First-principles data

Task: estimate the HSE result for In4PSb3 in R3m (-3% biaxial strain in the (0001) plane).
Answer: calculated band gap 0.00 eV

Q: What does r2SCAN0 give for SrLu2S2H4 in I4/mmm (-0.5% uniaxial strain along [100])?
A: The calculated band gap is 2.06 eV.